Simulation summary

| Crystal | Space group | Case | Method | Calculated E_gap [eV] |
|---|---|---|---|---|
| (100)-oriented Al2GeMgO6 surface | C2/c, monoclinic | 7.9 Å slab | DFT-r2SCAN | 3.73 |
| Au3Pt | I4/mmm, tetragonal | - | DFT (LDA) | 0.00 |
| ScIrO4 | P21/c | (001) surface, 7.0 Å film | HISS | 1.02 |
| MgAg2GeO4 | I-4 | - | HSE12s | 2.22 |
| La5RuTe4 | I4/m | (001) surface, 6.4 Å film | r²SCAN+SOC | 0.00 |
| InScTe3 | Cmc21, orthorhombic | two-dimensional (2D) nanosheet, 1L nanosheet | HSE03 | 1.10 |
| YScCu | P4/nmm | (101) surface, 11.1 Å film | DFT-r2SCAN | 0.00 |
| (001)-oriented AlPd8 surface | I4/mmm, tetragonal | 7.7 Å slab | vdW-DF | 0.00 |